Simulation summary

InGaP$_2$ (Pmc2$_1$, No. 26), (110) facet, 10.3 Å thick by HSE12s -> EA 3.56 eV
HgZn$_2$O$_3$ (Fdd2, No. 43), (010) facet, 10.2 Å thick by optB88-vdW -> EA 4.54 eV
CaGeO$_3$ (R-3, No. 148), (11-20) facet, 7.7 Å thick by GGA-PBEsol -> EA 3.30 eV
HgZn$_4$S$_3$Te$_2$ (Cm, No. 8), (010) facet, 4.1 Å thick by r²SCAN -> EA 3.26 eV
AcOCl (P4/nmm, No. 129), (100) facet, 10.5 Å thick by SCAN -> EA 1.08 eV
Ca2CuFeO3S, (100) film, about 8 Å thick by HSE (remark: doubtful) -> EA 3.06 eV
CdHg$_2$SeTe$_2$ (Imm2, No. 44), (100) facet, 6.8 Å thick by GGA-PBEsol -> EA 4.31 eV
YSc2N3 (P21/m), (100) surface, 16.9 Å film by DFT-LDA -> EA 3.00 eV